DFT results

Within r²SCAN, Mg5Pd2Ag in Pbam is found to have an electric field gradient Vzz at Pd of 0.75 ×10²¹ V/m², a ηQ(Pd) of 0.60, a Pd quadrupolar coupling magnitude of 12.0 MHz, a highest Pd NQR frequency of 3.39 MHz, an electric field gradient Vzz at Ag of -0.57 ×10²¹ V/m² and a ηQ(Ag) of 0.11.
CsTiP2O7 in P21/c was studied in r2SCAN+U, where its n(O 2p) per atom summed over filled states equals 4.9 and its band center ε_2p − E_VBM of occupied O states equals -5.13 eV.
Na3CrNp2N6 in C2/m was studied in r²SCAN, where its VB effective density of states at 300 K equals 6.7e+19 cm⁻³, its E(VB) − E(VB−1) in the spin channel of the valence-band maximum equals 0.26 eV and its separation of the valence-band edges of the two spin channels equals 0.55 eV.
Within r2SCAN+rVV10, La2Sc2BiSb in I4mm is found to have a nearest-neighbour Sc–Sb distance of 3.06 Å, a nearest-neighbour Sc–Bi distance of 3.13 Å, a nearest-neighbour La–Sb distance of 3.32 Å and a nearest-neighbour La–Bi distance of 3.33 Å.